Simulation summary

When ZrNa2TeO6 (11-20) (R-3, No. 148) (slab thickness = 5.5 Å) is calculated with OFR2 (remark: doubtful: it includes the strain energy of another functional's geometry), the surface formation energy is 1.1 J/m².